Computed values

We ran DLPNO-CCSD(T)/CBS//B3LYP-D4 plus ωB97M-V/SMD solvation on Si-H bond cleavage in SiH(GeH3)(OH)-H (a cluster model of SiGe) by F⁻ in aqueous solution (3 further explicit waters, etchant at 1 mol/L, associative path) (remark: this method missed its lab check; the change with temperature is unreliable; rough, as its top isn't a saddle) and found that its log10 of the reaction rate per bond in 1/s from the Eyring equation at 80 °C with 1 M etchant is -2.6.
We ran r2SCAN-D4/SMD//B3LYP-D4 on the oxidation of the silicon–hydrogen bond of SiH2(OH)-H with H2O2 in aqueous medium (3 further explicit waters, etchant at 1 mol/L, multistep oxidation) (remark: this method missed its lab check; the change with temperature is unreliable) and found that its log10 of the reaction rate per bond in 1/s from the Eyring equation at 80 °C with 1 M etchant is 1.0.
We ran LC-ωPBE-D3(BJ)/SMD//B3LYP-D4 on the aqueous cleavage of the Si-B bond of SiH2(OH)-BH3⁻ (a cluster model of boron-doped silicon) by F⁻ with NH4⁺ (3 further explicit waters, etchant at 1 mol/L, its parts already together, direct path with no adduct) (remark: this method missed its lab check; the change with temperature is unreliable) and found that its base-10 logarithm of the per-bond Eyring rate in s⁻¹ at 80 °C and a pre-associated etchant concentration of 1 mol L⁻¹ is -7.3.
We ran r2SCAN-D4/SMD//B3LYP-D4 on the aqueous oxidation of the Si-H bond of Si(OSiH3)(SiH3)2-H (a cluster model of silicon's native oxide) by H2O2 with F⁻ (3 further explicit waters, etchant at 1 mol/L, its parts already together, multistep oxidation) (remark: this method missed its lab check; the change with temperature is unreliable) and found that its base-10 logarithm of the per-bond Eyring rate in s⁻¹ at 80 °C and a pre-associated etchant concentration of 1 mol L⁻¹ is 4.0.
When the Si–H bond-breaking reaction of SiH(SiH3)(OH)–H, a cluster model for Si, with F⁻(aq) (3 further explicit waters, etchant at 1 mol/L, associative path) is calculated with PBE0-D3(BJ)/SMD//B3LYP-D4 (remark: this method missed its lab check; the change with temperature is unreliable), the log10 of the reaction rate per bond in 1/s from the Eyring equation at 80 °C with 1 M etchant is -0.1.
We ran ωB97M-V/C-PCM//B3LYP-D4 on Sn–O bond cleavage by F⁻ in the tin silicate cluster model Sn(OH)3-OSi(OH)3 in aqueous solution (3 further explicit waters, etchant at 1 mol/L, a path on which the metal first binds the new group) (remark: this method missed its lab check; the change with temperature is unreliable; the metal has fewer neighbors than in many solids, so may react far more easily than its film; the metal may hold too few waters; ωB97M-V's barriers on metals are below measured ones; forms with a further bridge, which can be much lower, were left out) and found that its log10 of the reaction rate per bond in 1/s from the Eyring equation at 80 °C with 1 M etchant is 6.6.
When the aqueous GeF3-H + F⁻ reaction (Ge–H scission) (3 further explicit waters, etchant at 1 mol/L, associative path) is calculated with LC-ωPBE-D3(BJ)/SMD//B3LYP-D4 (remark: this method missed its lab check; the change with temperature is unreliable; ωB97M-V's barriers for Ge and SiGe are far above those from measured etch rates), the log10 of the reaction rate per bond in 1/s from the Eyring equation at 80 °C with 1 M etchant is -1.6.
We ran LC-ωPBE-D3(BJ)/SMD//B3LYP-D4 on the aqueous cleavage of the Si-Si bond of SiH-Si at a corner of a ten-atom cage cut from silicon and capped with H, as on a (111) face (a cluster model of silicon) by water (helped by H3PO4) (3 further explicit waters, etchant at 1 mol/L, associative path) (remark: this method missed its lab check; the change with temperature is unreliable) and found that its log10 of the reaction rate per bond in 1/s from the Eyring equation at 80 °C with 1 M etchant is -14.2 and its log10 of the reaction rate per bond in 1/s from the Eyring equation at 160 °C with 1 M etchant is -10.9.